DFT results

YZnSb (P63/mmc, hexagonal) / r2SCAN+SOC / enthalpy of formation -0.7 eV/atom